Simulation summary

When the fragmentation of BaS into barium and sulfur atoms in the vapor phase is calculated with CCSD(T)//ωB97X-D3(BJ) (remark: not checked against measurements), the bond dissociation energy at 0 K is 4.23 eV.
We ran r2SCAN with half a core hole on an O atom (neighbours Zn at 1.86 Å (which has 4 O), Ga at 2.03 Å (6 O), Zn at 2.11 Å (5 O), In at 2.24 Å (6 O)) in a-InGaZnO4 (defect-free, melt-quenched sample 7, broadened by 1 eV, energy scale aligned to the experimental peak of ZnO) (remark: not checked against measurements; a learned potential made the glass) and found that its peak cross-section of the O K-edge absorption (1st of 4 peaks) is 1.17 Mb, its peak cross-section of the O K-edge absorption (2nd of 4 peaks) is 1.02 Mb, its peak cross-section of the O K-edge absorption (3rd of 4 peaks) is 1.00 Mb and its peak cross-section of the O K-edge absorption (4th of 4 peaks) is 0.38 Mb.